With PBE, we obtain for the (110) surface of TiNbRu2 (P4/mmm) (4.4 Å film) a surface energy γ of 2.14 J m-2.
With PBE+U+D3(BJ), we obtain for the (100) surface of Mg3Zn2HgO6 (C2) (9.8 Å film) a surface energy γ of 1.33 J m-2.
With PET-MAD-S 1.6 (machine-learned potential), we obtain for the (001) surface plane of baddeleyite TiO$_{2}$ (slab thickness = 10.0 Å) a surface energy γ of 0.83 J m-2. In experiments on TiO2 (rutile, P42/mnm), the mean surface energy is 2.2 J/m² (calorimetry).
Calculations on the (111) surface plane of cuprite (Cu$_{2}$O) (slab thickness = 10.0 Å) with PET-OMAD-S (machine-learned potential) yield a surface energy γ of 0.85 J m-2.